Task: estimate the RPBE//rev-vdW-DF2 result for the Si-transfer step from adsorbed SiCH₃ to the Ru(0001) surface, SiCH₃* → CH₃* + Si*.
Answer: activation barrier from the adsorbed reactant 1.40 eV

Q: What does rev-vdW-DF2 give for Mo(CH$_2$CHCH$_2$)$_3$* dissociation into Mo(CH$_2$CHCH$_2$)$_2$* and CH$_2$CHCH$_2$* on Mo(110) (remark: this method missed its lab check)?
A: The activation barrier from the adsorbed reactant is 0.07 eV.

Q: What does RPBE//rev-vdW-DF2 give for *CCHCCHCHCHCO → *CCHCHCHCCHC + *O over Rh(111)?
A: The activation barrier from the adsorbed reactant is 1.65 eV.

Task: estimate the optB88-vdW//rev-vdW-DF2 result for the surface dissociation step CH$_3$C* + * → CH$_2$C* + H* on Al/Sc-terminated Al$_3$Sc(111) (remark: the same calculation in rev-vdW-DF2 missed its lab check).
Answer: activation barrier from the adsorbed reactant 0.65 eV

Q: What does r2SCAN+rVV10//rev-vdW-DF2 give for NH$_2$* → NH* + H* on the Si-terminated (10-11) surface of hexagonal MoSi$_2$ (remark: the same calculation in rev-vdW-DF2 missed its lab check)?
A: The activation barrier from the adsorbed reactant is 1.52 eV.

Task: estimate the rev-vdW-DF2 result for *CH$_2$C → *CH$_2$ + *C on C49-TiSi$_2$(021) (Si-terminated, cell axes a < c < b) (remark: this method missed its lab check).
Answer: activation barrier from the adsorbed reactant 1.00 eV

Task: estimate the optB88-vdW//rev-vdW-DF2 result for the dissociation step Si$_2$H$_6$(a) → 2 SiH$_3$(a) on IrSi(011) with an outermost Si layer (cell edges b < a < c) (remark: the same calculation in rev-vdW-DF2 missed its lab check; it probably has a faster way to split; only an estimate, as no saddle converged; further bonds break past the saddle).
Answer: activation barrier from the adsorbed reactant 0.76 eV and energy of the transition state relative to the gas-phase reactant 0.29 eV

Q: What does optB88-vdW//rev-vdW-DF2 give for CH$_2$NH$_2$_ads → CHNH$_2$_ads + H_ads on silicon-terminated tetragonal WSi$_2$(112) (remark: the same calculation in rev-vdW-DF2 missed its lab check; the barrier may be too low, as DFT didn't follow the whole path)?
A: The activation barrier from the adsorbed reactant is 1.22 eV.

Task: estimate the r2SCAN+rVV10//rev-vdW-DF2 result for the reaction Ir(EtCp)(cod)* → Ir(cyclo[C(CHCH3)CHCHCHCH])(cod)* + H* on Ir(111) precovered with 5.0 O per nm² (1.61 nm² cell, cod: 1,5-cyclooctadiene) (remark: the same calculation in rev-vdW-DF2 missed its lab check on clean surfaces' barriers).
Answer: activation barrier from the adsorbed reactant 0.84 eV and energy of the transition state less that on the clean surface, both relative to the gas 0.21 eV